Formula & Case & Theory & Remark & Bond length O-Hf [Å] & Bond length O-Si (to the adsorbate) [Å] \\
\hline
monoclinic HfO₂ with a fluorinated (001) face carrying bridging fluorine at an areal density of 7.6 nm⁻² & surface O atom (bonded to 2 Hf, and to Si of the adsorbate; level with the adsorbate-free surface's top heavy atom) beside reacted SiCl4 (split into Cl3Si (on Hf and O) and Cl (on Hf)), θ = 0.95 nm⁻² & r²SCAN+rVV10 & one of several forms of this termination; the surface is metastable, as it has a lower form; other products may be lower & 2.18 & 1.64 \\